Calculated properties

Formula, Space group, Functional, Result
Bi₆SnTe₁₀, "R3̄m, #166", r2SCAN+rVV10, "electrons per atom (filled shells, Te 5s) 1.9; band centre from the valence band top (filled shells, Te 5s) -10.87 eV; electrons per atom (filled shells, Te 5p) 4.3; band centre from the valence band top (filled shells, Te 5p) -2.38 eV"
CsS3, P-1, r2SCAN+rVV10, "electrons per atom (filled shells, Cs 5p) 6.0; band centre from the valence band top (filled shells, Cs 5p) -8.19 eV; electrons per atom (filled shells, S 3p) 4.3; band centre from the valence band top (filled shells, S 3p) -3.38 eV"
BiVS₂, "P1̄, #2", r²SCAN, "electrons per atom (filled shells, Bi 6s) 1.9; band centre from the Fermi level (filled shells, Bi 6s) -10.92 eV; electrons per atom (filled shells, Bi 6p) 2.7; electrons per atom (filled shells, V 3d) 3.7; band centre from the Fermi level (filled shells, V 3d) -2.18 eV; electrons per atom (filled shells, S 3p) 4.7"
K₃Zn₂F₉, "P3̄m1, #164", r²SCAN, "electrons per atom (filled shells, K 3p) 6.0; band centre from the Fermi level (filled shells, K 3p) -9.74 eV; electrons per atom (filled shells, Zn 3d) 9.7; band centre from the Fermi level (filled shells, Zn 3d) -4.70 eV; electrons per atom (filled shells, F 2p) 5.7; band centre from the Fermi level (filled shells, F 2p) -1.88 eV"
Cu3Ag, P63/mmc, r²SCAN, "electrons per atom (filled shells, Cu 3d) 9.8; band centre from the Fermi level (filled shells, Cu 3d) -2.75 eV; electrons per atom (filled shells, Ag 4d) 9.8; band centre from the Fermi level (filled shells, Ag 4d) -5.35 eV"
Ba₂Pd₃AgGa₄, "P4̄m2, #115", r²SCAN, "electrons per atom (filled shells, Ga 4s) 1.4; band centre from the Fermi level (filled shells, Ga 4s) -6.15 eV; electrons per atom (filled shells, Ga 4p) 2.2; band centre from the Fermi level (filled shells, Ga 4p) -2.49 eV"
Ba₅PbI₄, "I4/m, #87", r2SCAN+rVV10, "electrons per atom (filled shells, I 5p) 5.7; band centre from the Fermi level (filled shells, I 5p) -5.56 eV"
Cd₂VCl₆, "R3̄, #148", r2SCAN+U+rVV10, "electrons per atom (filled shells, Cd 4d) 10; band centre from the valence band top (filled shells, Cd 4d) -8.56 eV; electrons per atom (filled shells, V 3d) 3.6; band centre from the valence band top (filled shells, V 3d) -0.90 eV; electrons per atom (filled shells, Cl 3p) 5.6; band centre from the valence band top (filled shells, Cl 3p) -3.52 eV"
BaAuInAl2, I4mm, r²SCAN, "electrons per atom (filled shells, In 5p) 2.5; band centre from the Fermi level (filled shells, In 5p) -2.39 eV; electrons per atom (filled shells, Al 3p) 2.3; band centre from the Fermi level (filled shells, Al 3p) -3.01 eV"
Ni₂PdF₆, "P4₂/mnm, #136", r2SCAN+U, "electrons per atom (filled shells, Ni 3d) 8.1; band centre from the valence band top (filled shells, Ni 3d) -2.58 eV; electrons per atom (filled shells, Pd 4d) 8.3; band centre from the valence band top (filled shells, Pd 4d) -1.59 eV; electrons per atom (filled shells, F 2p) 5.7; band centre from the valence band top (filled shells, F 2p) -4.12 eV"
AgCo3Pd2Se8, R3m, r²SCAN, "electrons per atom (filled shells, Ag 4d) 9.7; band centre from the Fermi level (filled shells, Ag 4d) -4.52 eV; electrons per atom (filled shells, Co 3d) 7.7; band centre from the Fermi level (filled shells, Co 3d) -1.79 eV; electrons per atom (filled shells, Pd 4d) 9.0; band centre from the Fermi level (filled shells, Pd 4d) -3.18 eV"
Fe₅NiAl₆, "Cmmm, #65", r²SCAN, "electrons per atom (filled shells, Fe 3d) 6.9; band centre from the Fermi level (filled shells, Fe 3d) -2.65 eV; electrons per atom (filled shells, Ni 3d) 8.9; band centre from the Fermi level (filled shells, Ni 3d) -2.28 eV; electrons per atom (filled shells, Al 3p) 2.5; band centre from the Fermi level (filled shells, Al 3p) -4.24 eV"
Ru₂P, "Pnma, #62", r²SCAN, "electrons per atom (filled shells, Ru 4d) 7.2; band centre from the Fermi level (filled shells, Ru 4d) -3.10 eV; electrons per atom (filled shells, P 3p) 3.3; band centre from the Fermi level (filled shells, P 3p) -5.91 eV"
ZrRh₃B, "Pm3̄m, #221", r²SCAN, "electrons per atom (filled shells, Zr 4d) 2.6; band centre from the Fermi level (filled shells, Zr 4d) -3.49 eV; electrons per atom (filled shells, Rh 4d) 8.3; band centre from the Fermi level (filled shells, Rh 4d) -3.38 eV; electrons per atom (filled shells, B 2p) 2.4; band centre from the Fermi level (filled shells, B 2p) -5.29 eV"
Zr₄Sn, "Imma, #74", r²SCAN, "electrons per atom (filled shells, Zr 4d) 3.2; band centre from the Fermi level (filled shells, Zr 4d) -1.40 eV; electrons per atom (filled shells, Sn 5s) 1.3; band centre from the Fermi level (filled shells, Sn 5s) -8.01 eV; electrons per atom (filled shells, Sn 5p) 3.0; band centre from the Fermi level (filled shells, Sn 5p) -2.92 eV"
LiCaPaF8, I-4, r²SCAN, "electrons per atom (filled shells, Pa 6d) 1.3; band centre from the valence band top (filled shells, Pa 6d) -2.73 eV; electrons per atom (filled shells, Pa 5f) 1.3; band centre from the valence band top (filled shells, Pa 5f) -1.67 eV; electrons per atom (filled shells, F 2p) 5.5; band centre from the valence band top (filled shells, F 2p) -1.42 eV"
Rh₃Zn₂In₂, "C2/m, #12", r²SCAN, "electrons per atom (filled shells, In 5p) 2.2; band centre from the Fermi level (filled shells, In 5p) -3.66 eV"
LiAg2InCl6, R3, r²SCAN, "electrons per atom (filled shells, Ag 4d) 9.9; band centre from the valence band top (filled shells, Ag 4d) -1.46 eV; electrons per atom (filled shells, In 5s) 0.8; band centre from the valence band top (filled shells, In 5s) -7.09 eV; electrons per atom (filled shells, In 5p) 1.4; electrons per atom (filled shells, Cl 3p) 5.5"
MgRuSn, "Imma, #74", r²SCAN, "electrons per atom (filled shells, Ru 4d) 7.9; band centre from the Fermi level (filled shells, Ru 4d) -1.92 eV; electrons per atom (filled shells, Sn 5s) 1.4; band centre from the Fermi level (filled shells, Sn 5s) -7.95 eV; electrons per atom (filled shells, Sn 5p) 2.9; band centre from the Fermi level (filled shells, Sn 5p) -3.23 eV"
Co₂VGa, "Fm3̄m, #225", r²SCAN, "electrons per atom (filled shells, Co 3d) 7.9; band centre from the Fermi level (filled shells, Co 3d) -2.26 eV; electrons per atom (filled shells, V 3d) 3.9; band centre from the Fermi level (filled shells, V 3d) -2.46 eV; electrons per atom (filled shells, Ga 4s) 1.2; band centre from the Fermi level (filled shells, Ga 4s) -7.93 eV"
Na₃FeB₄O₉, "P2₁/m, #11", r2SCAN+U, "electrons per atom (filled shells, Fe 3d) 5.7; band centre from the valence band top (filled shells, Fe 3d) -4.97 eV; electrons per atom (filled shells, B 2p) 1.1; band centre from the valence band top (filled shells, B 2p) -4.85 eV; electrons per atom (filled shells, O 2p) 5.0; band centre from the valence band top (filled shells, O 2p) -2.73 eV"
Ca₂Pt₄InSn₃, "P4̄m2, #115", r²SCAN, "electrons per atom (filled shells, Pt 5d) 9.2; band centre from the Fermi level (filled shells, Pt 5d) -3.44 eV; electrons per atom (filled shells, In 5s) 1.2; band centre from the Fermi level (filled shells, In 5s) -5.96 eV; electrons per atom (filled shells, In 5p) 2.3; band centre from the Fermi level (filled shells, In 5p) -3.48 eV"
Cs₂RbGa₉, "I4̄m2, #119", r²SCAN, "electrons per atom (filled shells, Ga 4p) 2.2; band centre from the valence band top (filled shells, Ga 4p) -2.99 eV"
BaLaAu₃, "Cmcm, #63", r²SCAN, "electrons per atom (filled shells, Au 5d) 9.7; band centre from the Fermi level (filled shells, Au 5d) -4.72 eV"